Simulation summary

* zincite (zinc(II) oxide), nitrogen–vacancy complex (N_O–Va_Zn), charge -2, spin 1/2, about Cs symmetry, nucleus: Zn with 1 N at 1.91 Å and 3 O at 1.96 to 2.03 Å, 1.91 Å from the atom with the most spin: HSE06 quadrupole coupling eQVzz/h of ⁶⁷Zn -24.0 MHz, field-gradient asymmetry η 0.10, net spin on the atom (in its Voronoi cell) 0.014 electrons, net s spin on the atom (in its PAW sphere) -0.007 electrons, net p spin on the atom (in its PAW sphere) -0.004 electrons, net d spin on the atom (in its PAW sphere) 0.021 electrons
* InGaZnO4 (P2/m), interstitial Ga, Ga and Zn ordered in rows, charge +2, spin 1/2, about Cs symmetry, nucleus: Zn with 5 O at 1.93 to 2.14 Å, 4.81 Å from the atom with the most spin, mean of 2 alike: PBEsol on HSE06 geometries (remark: this charge is never the stable one; the sign means little, as η is near 1) quadrupole coupling eQVzz/h of ⁶⁷Zn 17.7 MHz